Computed values

## C15b ZrNi5
r²SCAN results
Zr atomic magnetic moment μ(Zr): -0.11 Bohr magnetons

## cubic Gd2Bi2O7 (#227)
r²SCAN results
Gd atomic magnetic moment μ(Gd): 6.88 Bohr magnetons
Bi atomic magnetic moment μ(Bi): -0.06 Bohr magnetons

## Mn2AuSe4 (Fd-3m)
r²SCAN results
Au atomic magnetic moment μ(Au): -0.13 Bohr magnetons
Mn atomic magnetic moment μ(Mn): 3.78 Bohr magnetons
Se atomic magnetic moment μ(Se): -0.16 Bohr magnetons

## rhombohedral Ag6NiCl12 (#148)
r2SCAN+U+rVV10 results
Ni atomic magnetic moment μ(Ni): 1.65 Bohr magnetons

## Mn4CrS8 (R-3m)
r²SCAN results
Cr atomic magnetic moment μ(Cr): 2.99 Bohr magnetons

## orthorhombic YbNiIr (#74)
r²SCAN results
Yb atomic magnetic moment μ(Yb): 0.34 Bohr magnetons
Ni atomic magnetic moment μ(Ni): 0.05 Bohr magnetons
Ir atomic magnetic moment μ(Ir): 0.05 Bohr magnetons

## rhombohedral Ca4PuZr3N8 (#166)
r²SCAN results
Pu atomic magnetic moment μ(Pu): 3.56 Bohr magnetons

## monoclinic Rb2NpCl4F2 (#12)
r2SCAN+U results
Np atomic magnetic moment μ(Np): 2.52 Bohr magnetons

## monoclinic Li7Co3Mn2O12 (#12)
r2SCAN+U results
Mn atomic magnetic moment μ(Mn): 2.60 Bohr magnetons

## C16H28N10NiO10 (P-1)
r2SCAN+rVV10 results
Ni atomic magnetic moment μ(Ni): 1.69 Bohr magnetons

## rhombohedral RaPuCl6 (#148)
r2SCAN+rVV10 results
Pu atomic magnetic moment μ(Pu): 3.85 Bohr magnetons

## tetragonal ScIr2Al2 (#127)
r²SCAN results
Sc atomic magnetic moment μ(Sc): 0.22 Bohr magnetons

## cubic CaRh3C (#221)
r²SCAN results
Rh atomic magnetic moment μ(Rh): 0.12 Bohr magnetons

## Fe5Ir (P4/mmm)
r²SCAN results
Ir atomic magnetic moment μ(Ir): 0.79 Bohr magnetons

## rhombohedral AmZnPO (#166)
r²SCAN results
Am atomic magnetic moment μ(Am): 5.47 Bohr magnetons
P atomic magnetic moment μ(P): -0.07 Bohr magnetons
O atomic magnetic moment μ(O): -0.07 Bohr magnetons

## MgNiFe4O8 (C2/m)
r2SCAN+U results
Ni atomic magnetic moment μ(Ni): 1.64 Bohr magnetons

## Cu2RhBr6 (C2/m)
r2SCAN+rVV10 results
Cu atomic magnetic moment μ(Cu): 0.31 Bohr magnetons

## triclinic TlSn2MoF8 (#2)
r2SCAN+U results
Mo atomic magnetic moment μ(Mo): 1.76 Bohr magnetons

## NaTl2RuCl6 (Fm-3m)
r2SCAN+rVV10 results
Ru atomic magnetic moment μ(Ru): 0.72 Bohr magnetons

## BaCoAuP (P4/nmm)
r²SCAN results
Co atomic magnetic moment μ(Co): 0.68 Bohr magnetons

## monoclinic Na5WO6 (#12)
r²SCAN results
W atomic magnetic moment μ(W): -0.04 Bohr magnetons

## KAg2UCl8 (P-1)
r2SCAN+U results
U atomic magnetic moment μ(U): 1.15 Bohr magnetons

## orthorhombic Co5Ni2Rh (#59)
r²SCAN results
Ni atomic magnetic moment μ(Ni): 0.79 Bohr magnetons
Rh atomic magnetic moment μ(Rh): 0.86 Bohr magnetons

## triclinic NaTl2TiBr6 (#2)
r2SCAN+U+rVV10 results
Ti atomic magnetic moment μ(Ti): 0.88 Bohr magnetons

## orthorhombic RbPtOsO6 (#74)
r²SCAN results
Pt atomic magnetic moment μ(Pt): 0.12 Bohr magnetons

## monoclinic TaV6Mo2 (#12)
r²SCAN results
Mo atomic magnetic moment μ(Mo): -0.06 Bohr magnetons

## ScFeCo2Sb2 (Pmn21)
r²SCAN results
Sc atomic magnetic moment μ(Sc): -0.04 Bohr magnetons
Fe atomic magnetic moment μ(Fe): 3.04 Bohr magnetons

## monoclinic Gd2Y2CBr5 (#12)
r2SCAN+rVV10 results
Y atomic magnetic moment μ(Y): 0.04 Bohr magnetons

## tetragonal TiCoNiGe (#119)
r²SCAN results
Ti atomic magnetic moment μ(Ti): -0.11 Bohr magnetons
Co atomic magnetic moment μ(Co): 1.12 Bohr magnetons
Ni atomic magnetic moment μ(Ni): 0.34 Bohr magnetons
Ge atomic magnetic moment μ(Ge): 0.03 Bohr magnetons

## Na3AmCl6 (R3)
r2SCAN+rVV10 results
Am atomic magnetic moment μ(Am): 5.73 Bohr magnetons

## CrBe12 (I4/mmm)
r²SCAN results
Cr atomic magnetic moment μ(Cr): 2.37 Bohr magnetons

## cubic Sr12Pd6In (#204)
r²SCAN results
Sr atomic magnetic moment μ(Sr): 0.03 Bohr magnetons
Pd atomic magnetic moment μ(Pd): 0.04 Bohr magnetons
In atomic magnetic moment μ(In): 0.18 Bohr magnetons